Calculated properties

Q: What does DD-PBE0 on HSE06 geometries give for an interstitial Mo atom ($\mathrm{Mo_{i}}$) in m-hafnium dioxide (charge state +2, S = 1, approximately C$_i$ symmetry) (remark: the ground state is unsure)?
A: The net spin on all the Hf atoms is 0.03 electrons, the net spin on all the Mo atoms is 1.55 electrons and the net spin on all the O atoms is 0.42 electrons.